ordered TiSi0.5Ge0.5O4 [No. 71] by r²SCAN+D3(BJ)-ATM (remark: doubtful: it includes the strain energy of another functional's geometry) → ΔE_mix vs. Cmmm TiGeO4 and Cmmm TiSiO4 2.724 meV/atom